Simulation summary

one Mn atom on a perfect, vacancy-free 1H-MoTe2 ML sheet (freestanding), where it lands, in a periodic sheet of 63 atoms
functional: HSE06+rVV10 on r2SCAN+rVV10 geometries
highest occupied molecular orbital (HOMO) energy with respect to the vacuum on the atom's side of the sheet: -4.24 eV
LUMO energy relative to the vacuum level on the atom's side: -3.68 eV

RuTiP (#189), r2SCAN structure
functional: r2SCAN + spin-orbit coupling + Boltzmann transport with a constant mean free path
remark: the same calculation in r2SCAN missed its lab check; so anisotropic that a polycrystal's value can lie far from the mean
Hall carrier density at 295 K from the absolute value of the average Hall coefficient: 1.50 ×10²² cm⁻³
carrier Hall mobility normalised to a mean free path of 1 nm at 295 K: 2.71 cm² V⁻¹ s⁻¹

interstitial H at the Σ9 (114)[1-10] symmetric tilt grain boundary in bcc Mo, one H atom per 0.21 nm² of boundary, pulled along its normal at 0 K with the lateral lattice held, 36-site bicrystal 4.5 Å across at its narrowest with boundaries 14 Å apart, strain counted from the clean bicrystal's length, tension positive
functional: RPBE
normal traction at 0% strain: -1.7 GPa
normal traction at 3% strain: 8.0 GPa
normal traction at 6% strain: 15.7 GPa
normal traction at 9% strain: 21.4 GPa
normal traction at 12% strain: 25.0 GPa
normal traction at 12.75% strain: 25.4 GPa

aqueous Si(OH)-O at a corner of the cage Si4O6, whose other corners bear H, before any attack on the bond shown by the dash
functional: B3LYP-D4/C-PCM
Si–O_LG distance (LG: leaving group): 1.654 Å

4-layer stack of H-MoTe2 in AbA BcB AbA BcB stacking, sites lettered from the bottom, anions in capitals
functional: rev-vdW-DF2
remark: not checked against measurements
computed Eg: 0.85 eV

Cu2O(100) with 5.6 bridging OH per nm² (a model of copper's native oxide), reaction HfCl4 → HfCl3* + Cl* at a full inhibitor layer of butanethiol (bound by BuSH + OH* → C4H9S* + H2O; 5.6 per nm²), 1.43 nm² cell, gas at 10 Pa
functional: transition-state theory on r2SCAN+rVV10
remark: not checked against measurements; from a constrained structure, not a true saddle; with estimated vibrations
base-10 logarithm of the Arrhenius A factor for reaction from the adsorbed precursor state in s⁻¹ at 250 °C: 12.5
log10 k_fwd (k_fwd in s⁻¹, adsorbed reactant) at 250 °C: -21.5

polar orthorhombic (Pca21) ZrO2 with Gd on 6.25% of the cation sites and Ta on 6.25% of the cation sites, stress-free, one quasi-random Zr28Gd2Ta2O64 cell
functional: HSE06
remark: not checked against measurements
a-axis lattice constant: 5.279 Å
lattice parameter b: 5.073 Å
c-axis lattice constant: 5.098 Å

adsorbed RuF on Ru(0001) with preadsorbed B at 23.6 atoms/nm², 1.02 nm² cell
functional: RPBE//rev-vdW-DF2
remark: the same calculation in rev-vdW-DF2 missed its lab check on clean surfaces; the layer has a lower arrangement that the search missed; the search may have missed a lower arrangement of the layer
E_form (ref. Ru(s), HF(g), H2(g)): -0.68 eV
weakening of adsorption relative to the clean surface (positive if weaker): -0.95 eV

gas-phase dissociative ionization e⁻ + WOCl4(NHMe2) → WCl4(NHMe2)⁺ + O + 2 e⁻
functional: B2GP-PLYP-D3(BJ)//ωB97X-D3(BJ)
remark: not checked against measurements
0 K thermochemical limit for the reaction: 13.38 eV

clean ruthenium (0001) versus OH-terminated amorphous SiO2 (4.1 OH/nm²), initial uptake of (2,4-dimethylpentadienyl)(ethylcyclopentadienyl)ruthenium with no inhibitor, precursor at 10 Pa
functional: transition-state theory on r2SCAN+rVV10 (no better than guessing on published processes)
remark: this method missed its lab check on sticking probabilities; first steps on ideal surfaces, not a film's selectivity; one patch of a glass that a learned potential made; the limits are for a further step that takes 1 s or no time; the slab has a lower form; this approach missed its lab check on selectivity; uptake on Ru(0001) may be too high; uptake on SiO2 is rough
lower limit of log_10[R_uptake(Ru(0001))/R_uptake(SiO2)] at 150 °C: 0.0
orders of magnitude by which uptake on Ru(0001) is faster than on SiO2 at 150 °C, upper limit: 7.8

InGaZnO4 (amorphous, quench rate = 270 K/ps), O atom (bonded to 1 In, 1 Ga and 2 Zn; 3.98 Å from the defect) at interstitial H (charge +1; as a hydroxyl; nearest metals Zn at 2.4 Å, Zn at 2.6 Å, In at 2.7 Å, Ga at 3.0 Å and In at 3.0 Å)
functional: r2SCAN
remark: not checked against measurements; a learned potential made the glass; includes a lasting rearrangement of the glass; without the cell's charged background, about 0.2 eV higher per unit of positive charge; with the core hole its sign may differ
initial-state O 1s core-level binding energy shift relative to the O average in the defect-free film: 0.38 eV
defect-induced initial-state shift in the O 1s binding energy of the same atom: -0.04 eV

thermally activated (plasma-free) ALD of CoAl on CoAl(110) exposing both Al and Co, half-cycles in the order Co(CO)3(NO), Al(CH3)3, doses: 10 Pa for 2 s then 100 Pa for 10 s, with 5 s purges
functional: a mean-field microkinetic model on r2SCAN+rVV10//rev-vdW-DF2 (worse than guessing on published processes)
remark: this model missed its lab check; growth from the precursor alone may be false; the model has no sink for the precursor's carbon, so any that stays limits growth; saturation is unsure, as dense layers rebuild the surface; the slab's lower magnetic state isn't used; self-limited growth, with solid C favoured
net growth per cycle (GPC) of Al at 400 °C: 12 atoms/nm²
net growth per cycle (GPC) of Co at 400 °C: 12 atoms/nm²

CH2OH* → HCHO* + H* on W(110)
functional: r2SCAN+rVV10//rev-vdW-DF2
remark: the same calculation in rev-vdW-DF2 missed its lab check
transition-state energy relative to the adsorbed reactant: 0.56 eV

amorphous Al2O3 on amorphous InGaZn4O7, O atom (bonded to 1 H at 0.98 Å and 2 Zn at 1.93 to 1.97 Å; bonded to the added H; 1.2 Å into the amorphous InGaZn4O7 from the interface) at Si on Zn's site with added H (charge +1; 2.6 Å into the amorphous InGaZn4O7 from the interface) in a stack
functional: HSE06
remark: one small model of the interface; includes a wider rearrangement of the stack
ground-state intrinsic atomic orbital (IAO) charge on the oxygen atom: -1.08 e

isolated Rh adatom at an In-alloyed A-type step edge on Rh(111) (In in alternate edge sites)
functional: PBEsol
remark: the added element's arrangement is assumed
adsorption energy difference between the foot of the step and the terrace (step minus terrace, negative if the step is favored): -1.276 eV

free pair of neutral carbon and antimony atoms, lowest electronic state found, spin-unrestricted
functional: scalar-relativistic r2SCAN
expectation value of S² at a separation of 1.8 Å: 0.91

perovskite-type BaTiO3 co-doped on the Ti sublattice with 1 Al and 1 Ta per 8 formula units, lowest arrangement found, stress-free, space group Cm, pseudocubic axes a ≤ b ≤ c
functional: r2SCAN+rVV10
remark: not checked against measurements; includes local shifts around the defects
site-averaged Ti polar displacement δa: 0.061 Å
b component of the average Ti polar displacement: 0.061 Å
c component of the average Ti polar displacement: 0.104 Å

gas-phase reaction MoCl5 + C6H5OH → Mo(OC6H5)Cl4 + HCl, second reactant: a molecular model of a phenolic hydroxyl; surface modeled: an oxidised carbon mask, or a resist
functional: transition-state theory with Eckart tunneling on ωB97M-V//ωB97X-D3(BJ)
remark: not checked against measurements
base-10 logarithm of the limiting high-pressure rate constant k∞ in cm³ molecule⁻¹ s⁻¹ at 100 °C: -17.5
base-10 logarithm of the limiting high-pressure rate constant k∞ in cm³ molecule⁻¹ s⁻¹ at 200 °C: -17.2
base-10 logarithm of the limiting high-pressure rate constant k∞ in cm³ molecule⁻¹ s⁻¹ at 300 °C: -16.9
base-10 logarithm of the limiting high-pressure rate constant k∞ in cm³ molecule⁻¹ s⁻¹ at 400 °C: -16.7

3R-MoS2 (#160), Cr_{Mo} center
functional: DD-RSH-CAM
remark: this method missed its lab check on levels
ZPL position for electron capture by a center of charge 0: 0.70 eV
relaxation energy E_rel (electron capture, initial charge 0): 0.11 eV
mean energy of the phonons coupled to electron capture by a center of charge 0: 26 meV
lower-bound estimate of the Huang–Rhys parameter S for electron trapping in charge state 0: 4.2
classical ΔEb for nonradiative electron capture at charge 0: 0.78 eV
PL band maximum ħω_max for radiative capture of a CBM electron in charge state 0: 0.59 eV

one excess K atom in hydrogenated a-SiN at 20 at.% H, charge +1, Fermi level at mid-gap, mean over cells' lowest sites
functional: r2SCAN+rVV10 on r2SCAN geometries
remark: not checked against measurements; the glass is a bond-switching model; the guest binds to a flaw of the glass in some cells
solution energy referenced to bulk K: -1.44 eV
solution energy relative to an isolated K atom: -2.36 eV

C (#227), Hg_{C} center, net spin 1 μB at charge -1 and 0 μB at charge -2
functional: r2SCAN
remark: this method missed its lab check
transition level ε(2−/−) measured from the VBM: 3.33 eV
transition level ε(2−/−) measured down from the CBM: 1.03 eV

substrate-free ultrathin HfO2 film (polar orthorhombic Pmn21 parent phase, (011) orientation, 4 cation layers), indexed on a 3.4 × 5.1 × 3.8 Å cell, bare, faces named by its polarization as cut
functional: r2SCAN+rVV10
remark: this method missed its lab check; the film left that phase as it relaxed, and what it became depends on the search
(d_1,2 − d_bulk)/d_bulk for cation planes numbered from the +P face: 3.8 %
(d_2,3 − d_bulk)/d_bulk for cation planes numbered from the +P face: 3.5 %
(d_3,4 − d_bulk)/d_bulk for cation planes numbered from the +P face: 3.8 %

oxygen vacancy in amorphous In–Ga–Zn–O (In:Ga:Zn = 2:1:2), 161-atom sample no. 1, Fermi level at the conduction band minimum, against ½O2
functional: HISS
remark: a learned potential made the glass; not checked against measurements; corrected for the glass's own relaxation
combined formation (lowest) and long-range migration energy, E_f + Eb, in the +2 charge state: 3.98 eV

single Sn_Al defect 5.3 Å beneath the Al-terminated Al3Ta(110) surface
functional: rev-vdW-DF2
remark: this method missed its lab check on pure metals
E_f(Sn_Al) with μ_Sn from solid α-Sn and μ_Al from solid Al: 1.06 eV

an O vacancy with added N near the interface of amorphous Al2O3 on amorphous InGaZnO4, 6.4 Å into the amorphous InGaZnO4 from interface 1
functional: r2SCAN
remark: one site in one model; one charge is only metastable; the glass itself may hold the carrier; includes a wider rearrangement of the stack; its depth differs with its charge; the same calculation in HSE06 missed its lab check
+2/+1 trap level above the valence band edge of amorphous InGaZnO4: 1.58 eV
+1/0 trap level above the valence band edge of amorphous InGaZnO4: 1.93 eV

CH2CC(ads) → CHCC(ads) + H(ads) on Ni-terminated δ-Ni2Si(100) (axes b < a < c)
functional: rev-vdW-DF2
TS C···H distance (bond cleavage): 1.69 Å
magnitude of the TS imaginary frequency with the slab atoms held fixed: 698 cm^-1
transition-state net Bader charge of the adsorbate: -1.06 e
ΔZPE‡ (forward): -0.16 eV

gas-phase EI fragmentation pathway ClNO2 + e⁻ → NO2 + Cl⁺ + 2e⁻
functional: ωB97M-V//ωB97X-D3(BJ)
remark: not checked against measurements
0 K thermochemical limit for the reaction: 14.44 eV

amorphous In-Zn oxide (In:Zn = 2:1), O atom (neighbours In at 2.13 Å (which has 6 O), In at 2.16 Å (4 O), In at 2.20 Å (5 O), In at 2.57 Å (6 O); 2.88 Å from the defect) at an O vacancy holding one H (charge -1; as H on metal; the missing O was bonded to 3 In; nearest metals In at 2.0 Å, In at 2.0 Å, In at 2.2 Å, In at 3.3 Å and In at 3.8 Å)
functional: HSE06 on r2SCAN geometries
remark: such values missed their lab check; a learned potential made the glass; the structure isn't a minimum in HSE06; it may ionize in a larger cell; metals trap two of the electrons, and in HSE06 such forms are almost never as stable as charge +1; includes a lasting rearrangement of the glass
¹⁷O quadrupolar coupling constant C_Q: 2.95 MHz
quadrupolar asymmetry parameter ηQ: 0.79

holes self-trapped as a peroxide in the +2 charge state in amorphous indium zinc oxide (In:Zn atomic ratio 1:1), on atoms within a few Å of an O site at the top of the valence band, originally bonded to Zn at 1.90 Å, Zn at 1.92 Å, In at 2.13 Å
functional: r2SCAN
remark: a learned potential made the glass; not checked against measurements, and a related check on crystals missed; a single hole may be bound too weakly; one site in one model; includes a lasting rearrangement of the glass; the holes would rather be in the valence band
effective correlation energy U_eff: 0.21 eV

InPd5As (#123), r2SCAN structure
functional: r2SCAN + spin-orbit coupling + Boltzmann transport with a constant mean free path
remark: the same calculation in r2SCAN missed its lab check; a component's sign depends on the scattering that is assumed
ordinary Hall coefficient for B ∥ a and ωcτ ≪ 1 at 295 K (RH < 0 for electrons): -3.15 ×10⁻¹⁰ m³/C
initial slope dρ_H/dB of the ordinary Hall resistivity at 295 K for B ∥ c (negative if electron-like): 3.98 ×10⁻¹⁰ m³/C
orientationally averaged weak-field ordinary Hall coefficient at 295 K: -0.776 ×10⁻¹⁰ m³/C

gas-phase reaction Si(nPr)Cl3 + H2O → SiCl3(OH) + C3H8
functional: ωB97M(2)//PBE0-D3(BJ)
remark: not checked against measurements; the barrier from the reactants' complex may be much higher
enthalpy of activation at 298 K (one step, relative to separated reactants): 195.4 kJ/mol

R-type MoSe2/WSe2 heterobilayer (MoSe2 on top) with AbA BcB stacking, sites lettered from the bottom, anions in capitals, strained to a common lattice, doped by two symmetric gates, carriers at 300 K, atoms held fixed, steps are vacuum above minus below, each extrapolated to the plane midway between the outermost atoms
functional: rev-vdW-DF2 with spin-orbit coupling
remark: the same calculation in r2SCAN+rVV10 missed its lab check
electrostatic potential step Δφ at a 2D electron density of 3×10¹³ cm⁻²: -120.5 mV